amorphous-phase InGaZnO₄, In atom (bonded to 5 O; 2.91 Å from the defect) at interstitial H (charge -1; as a hydroxyl; nearest metals Zn at 2.4 Å, Ga at 2.6 Å, In at 2.6 Å, In at 2.9 Å and Zn at 3.2 Å) by DFT-r2SCAN (remark: not checked against measurements; a learned potential made the glass; it may ionize in a larger cell; metals trap two of the electrons, and in HSE06 such forms are almost never as stable as charge +1; includes a lasting rearrangement of the glass; without the cell's charged background, about 0.2 eV higher per unit of positive charge; with the core hole its sign may differ) → initial-state In 1s core-level binding energy shift relative to the In average in the defect-free film -0.03 eV, initial-state chemical shift of the In 1s XPS binding energy from the same atom's defect-free value 0.38 eV